First-principles data

crystal  space group  method  energy relative to the Cm order with 58% unlike pairs [meV/atom]
MgZnTe2  Cm  PBE  6.011